First-principles data

Within DFT (r2SCAN), KBe2B3O7 (No. 15) is found to have a bandgap pressure coefficient αP of 116 meV/GPa, a calculated slope of Eg versus the natural logarithm of volume of -5.38 eV, a calculated volume deformation potential of the minimum direct band gap of -5.05 eV and a bulk modulus (K) of 46.6 GPa.

LaNi2PtB (Imma) was studied in DFT (r2SCAN), where its G-modulus equals 53.5 GPa, its E-modulus equals 142 GPa, its Poisson's ratio σ equals 0.33, its ρ_calc equals 9.80 g/cm³, its bulk modulus (K) equals 137 GPa and its A^U equals 0.19.

Within DFT (r2SCAN), Zr2NiAl3 (No. 194) is found to have an incompressibility of 130 GPa.

Tl3NpS3 (No. 11) was studied in r2SCAN+rVV10, where its orbital-resolved DOS at EF for Tl 6s (eV⁻¹ per Tl atom) equals 0.013, its orbital-resolved DOS at EF for Tl 6p (eV⁻¹ per Tl atom) equals 0.17, its orbital-resolved DOS at EF for Np 6d (eV⁻¹ per Np atom) equals 0.039, its orbital-resolved DOS at EF for Np 5f (eV⁻¹ per Np atom) equals 0.29 and its orbital-resolved DOS at EF for S 3p (eV⁻¹ per S atom) equals 0.027.

Within r2SCAN+rVV10, Na3Tm2BiTe6 (No. 12) is found to have a ΔE(VB1–VB2) of 0.00 eV.

Within DFT (r2SCAN), Sc2MgPt9 (No. 123) is found to have an average atomic basin volume of scandium from Bader analysis of 9.0 Å3, an average atomic basin volume of magnesium from Bader analysis of 5.0 Å3 and an average atomic basin volume of platinum from Bader analysis of 18.2 Å3.

spinel CuNi2S4 was studied in DFT (r2SCAN), where its magnetic polarization J equals 0.11 T and its Fermi-level spin polarization equals 91 %.

Within r2SCAN shifted to the HSE06 gap, Li4Ag3SrF12 (No. 204) is found to have a n∞ of 1.66, an ion-clamped dielectric constant of 2.76, an optical constant n at 589 nm of 1.70, a constringence of 25, a direct absorption edge (α = 1 μm⁻¹) of 3.68 eV and a calculated offset of the absorption onset above the band gap of 0.53 eV.

Sc3CS2 (No. 12) was studied in DFT (r2SCAN), where its C46 equals 15.0 GPa.

Within DFT (r2SCAN), Ba12RhAu6 (R-3) is found to have an orbital-resolved DOS at EF for Ba 5d (eV⁻¹ per Ba atom) of 0.69, an orbital-resolved DOS at EF for Rh 4d (eV⁻¹ per Rh atom) of 0.063 and an orbital-resolved DOS at EF for Au 5d (eV⁻¹ per Au atom) of 0.020.

Within hybrid DFT (HSE06), Rb4YNp3O12 (No. 229) is found to have a calculated band gap Eg of 2.77 eV.

Within hybrid DFT (HSE06), TlMnScTe3 (No. 63) is found to have a calculated min. direct gap of 1.75 eV and a calculated band gap with SOC of 1.53 eV.

Within DFT (r2SCAN), Ba3In2Al3 (No. 194) is found to have a G-modulus of 21.5 GPa, an E-modulus of 53.6 GPa, a Poisson's ratio σ of 0.24, a ρ_calc of 4.85 g/cm³, a bulk modulus (K) of 34.9 GPa and an A^U of 0.43.

Within r2SCAN+rVV10, BeSc6Br10 (No. 2) is found to have an avg. Bader charge (Be) of -2.02 e, an avg. Bader charge (Sc) of 1.57 e and an avg. Bader charge (Br) of -0.74 e.

Within DFT (r2SCAN), PbSn(AsO4)2 (C2/m) is found to have a hole effective mass at 3 degrees from the crystallographic a direction of 2.6 m₀, a hole effective mass at 3° from the normal to the ab plane of 4.8 m₀ and a b-axis hole effective mass of 6.0 m₀.

Within hybrid DFT (HSE06), RbHgCrF6 (No. 149) is found to have a calculated min. direct gap of 4.15 eV and a calculated band gap with SOC of 4.11 eV.

Within DFT (r2SCAN), Y2Ni2Ag3 (No. 65) is found to have a L* of 78, a CIELAB a* of 3, a colour coordinate b* of -3 and a CIELAB chroma C* of 4.

Within DFT (r2SCAN), Y6Ag5Zn (No. 65) is found to have a mean atomic volume of 23.6 Å³ per atom.

Hf3Fe8Ge (No. 160) was studied in DFT (r2SCAN), where its (ρλ)_max (worst transport axis) equals 29.1 ×10⁻¹⁶ Ω m² and its transport spin polarization Pt equals 25 %.

Ba2MgZn3Si4 (No. 115) was studied in DFT (r2SCAN), where its imaginary part of the interband dielectric function at 0.5 eV equals 39, its imaginary part of the interband dielectric function at 0.75 eV equals 16, its imaginary part of the interband dielectric function at 1 eV equals 11, its imaginary part of the interband dielectric function at 1.25 eV equals 8.8, its imaginary part of the interband dielectric function at 1.5 eV equals 11 and its imaginary part of the interband dielectric function at 2 eV equals 16.

Within r2SCAN+rVV10, Sc4CBr4Cl (No. 12) is found to have a closest Sc–C contact distance of 2.20 angstrom, a closest Sc–Br contact distance of 2.66 angstrom and a closest Sc–Cl contact distance of 2.81 angstrom.

Within DFT (r2SCAN), AcRhSbO6 (No. 163) is found to have a mean atomic volume of 14.4 Å³ per atom.

Within DFT (r2SCAN), ZrMnPt2 (No. 119) is found to have a G-modulus of 70.9 GPa, an E-modulus of 188 GPa, a Poisson's ratio σ of 0.33, a ρ_calc of 13.6 g/cm³, a bulk modulus (K) of 182 GPa and an A^U of 0.51.

Y2CrZnAs2O2 (No. 115) was studied in r2SCAN + spin-orbit coupling, where its magneto-crystalline anisotropy energy density K_MCA equals -0.26 MJ/m³, its magneto-crystalline anisotropy energy E_MCA equals -0.23 meV per magnetic atom and its spin magnetization equals 0.34 T.

RbGdMnSe3 (No. 63) was studied in r2SCAN+rVV10, where its electron DOS effective mass equals 4.0 m₀, its NC (300 K) equals 2e+20 cm⁻³, its energy offset of the next same-spin conduction band equals 0.02 eV, its hole effective mass mp* equals 2.9 m₀, its m*_DOS,h equals 4.9 m₀ and its effective density of states in the valence band at 300 K equals 2.7e+20 cm⁻³.

Within r2SCAN+rVV10, KCaPS4 (No. 11) is found to have a Ca quadrupolar coupling constant CQ (absolute value) of 1.67 MHz, a highest ν_NQR(Ca) of 0.335 MHz, an electric field gradient (EFG) Vzz at phosphorus nuclei of 0.30 ×10²¹ V/m² and a P-site field-gradient asymmetry parameter of 0.41.

Within DFT (r2SCAN), Tl3Sc(AsO4)2 (P-3m1) is found to have an As quadrupolar coupling constant CQ (absolute value) of 41.0 MHz and a highest ν_NQR(As) of 20.5 MHz.

Within DFT (r2SCAN), CeCdTl (No. 194) is found to have a Fermi-level DOS including spin-orbit effects of 0.53 per eV per atom.

La3AuGa3 (No. 12) was studied in DFT (r2SCAN), where its (ρλ)_max (worst transport axis) equals 62.5 ×10⁻¹⁶ Ω m².

Within r2SCAN + spin-orbit coupling, Ba5Ta2O9(O2) (No. 15) is found to have a VB spin splitting of 0.00 meV, a VB spin-splitting coefficient α of 0.00 eV Å, a SOC-induced conduction-band spin splitting of 0.00 meV and a spin-splitting strength α in the conduction band of 0.00 eV Å.

Within hybrid DFT (HSE06), usovite-type Ba2CaMnV2F14 is found to have a calculated band gap Eg of 3.60 eV.

Within DFT (r2SCAN), PaSc3Tc3 (No. 160) is found to have a (ρλ)_max (worst transport axis) of 15.7 ×10⁻¹⁶ Ω m².